Computed values

According to r2SCAN, a Zn atom (bonded to 4 O and 1 H; to 4 O without the defect; 1.78 Å from the defect) at interstitial H (charge -1; as H on metal; nearest metals Ga at 1.7 Å, Zn at 1.8 Å, Ga at 2.5 Å, In at 2.9 Å and In at 3.2 Å) in InGaZnO4 (amorphous, quench rate = 3 K/ps) (remark: such values missed their lab check; a learned potential made the glass; usually not the lowest form at this charge) has a ⁶⁷Zn NQCC (C_Q) of 22.8 MHz and a quadrupolar asymmetry of 0.29.